Simulation summary

According to ωB97X-D3(BJ), the gas-phase protolysis Si(CH3)3(N(CH3)2) + CH3SH → Si(CH3)2(N(CH3)2)(SCH3) + CH4 has a r(Si–C) of the reacting bond in the first reactant of 1.87 Å, a MBO(Si–C) for the reacting bond in the first reactant of 1.13, a Hirshfeld charge of Si in the first reactant of 0.41 e, a second reactant's reacting H–S bond length of 1.34 Å and a H-S Mayer BO (reacting bond, reactant 2) of 0.98. According to r²SCAN, an O atom (bonded to 2 Ga and 2 Zn; 2.62 Å from the defect) at an O vacancy (charge +2; the missing O was bonded to 3 Ga and 1 Zn; nearest metals Ga at 2.4 Å, Ga at 2.4 Å, Ga at 2.5 Å, Zn at 2.7 Å and Zn at 3.0 Å) in amorphous Ga-Zn oxide (Ga:Zn = 2:1) (remark: such values missed their lab check; a learned potential made the glass; includes a lasting rearrangement of the glass) has a ¹⁷O QCC (C_Q) of 4.74 MHz and an EFG tensor asymmetry of 0.50.